Task: estimate the r2SCAN+D3(BJ) result for ordered In0.25Al0.75P0.25As0.75 (11-20) (space group #156) (4.0 Å film).
Answer: electron affinity χ 3.6 eV